Computed values

Formula  Space group  Functional  Result
Au$_{12}$Cu$_3$In  P4/mmm  r2SCAN  average atomic basin volume of copper from Bader analysis 11.5 Å³; average atomic basin volume of gold from Bader analysis 18.1 Å³; average atomic basin volume of indium from Bader analysis 15.1 Å³
MgPd3In2  P-3m1  r2SCAN  average atomic basin volume of magnesium from Bader analysis 5.7 Å³; average atomic basin volume of palladium from Bader analysis 20.7 Å³; average atomic basin volume of indium from Bader analysis 16.9 Å³
AgAl$_3$Pt$_4$Y$_2$  P$\bar{4}$m2  r2SCAN  average atomic basin volume of yttrium from Bader analysis 15.3 Å³; average atomic basin volume of platinum from Bader analysis 28.2 Å³; average atomic basin volume of silver from Bader analysis 19.4 Å³; average atomic basin volume of aluminum from Bader analysis 7.6 Å³
Cs$_2$PtS$_4$V  Fddd  r²SCAN+rVV10  average atomic basin volume of cesium from Bader analysis 36.7 Å³; average atomic basin volume of platinum from Bader analysis 23.1 Å³; average atomic basin volume of vanadium from Bader analysis 9.7 Å³; average atomic basin volume of sulfur from Bader analysis 30.3 Å³